GGA-PBE predicts that Fe2MnNi (P3m1) has a formation energy of 0.06 eV per atom.
r²SCAN gives WMo2ReS8 (P-6m2) (remark: doubtful: it includes the strain energy of another functional's geometry) a formation energy of -0.78 eV per atom.
r2SCAN+rVV10 predicts that TaSnPt2S8 (P2/m) (remark: doubtful: it includes the strain energy of another functional's geometry) has a formation energy of -0.63 eV per atom.
WC predicts that HgTe2I (Pmma) has a formation energy of -0.20 eV per atom.
GGA-PBEsol gives FePtNi2 (R-3m) (remark: doubtful: it includes the strain energy of another functional's geometry) a formation energy of 0.02 eV per atom.
GGA-PBE predicts that VOSe (Cmmm) has a formation energy of -1.47 eV per atom.
r²SCAN predicts that TiPd6Ge3Si3 (P3m1) (remark: not the ground state; doubtful: it includes the strain energy of another functional's geometry) has a formation energy of -0.31 eV per atom.
PBE+D3(BJ) gives Ti3SSe5 (P3m1) a formation energy of -1.18 eV per atom.
LDA predicts that NbWS3Te (P3m1) has a formation energy of -0.90 eV per atom.
MACE-MPA-0 (machine-learned potential) gives SnSi3Ge4 (I212121) a formation energy of 0.06 eV per atom.
r²SCAN gives La2MnNiO6 (Fm-3m) a formation energy of -2.86 eV per atom.
PBE+D3(BJ) predicts that Hf2ZrS5Se (P3m1) has a formation energy of -1.64 eV per atom.
r²SCAN predicts that monoclinic HfO2 (P2_1/c) (remark: doubtful: it includes the strain energy of another functional's geometry) has a formation energy of -3.93 eV per atom. Measurements on HfO2 (P21/c) find a formation enthalpy of -1144.7 kJ/mol, or -3.9547 eV/atom (monoclinic, 298 K).
MACE-MPA-0 (machine-learned potential) predicts that CsCl-type CaPd (Pm-3m) has a formation energy of -0.68 eV per atom.
r²SCAN gives PbCaTi2O6 (Pmm2) (remark: doubtful: it includes the strain energy of another functional's geometry) a formation energy of -3.01 eV per atom.
GGA-PBEsol gives LiCuBi (F-43m) a formation energy of -0.02 eV per atom.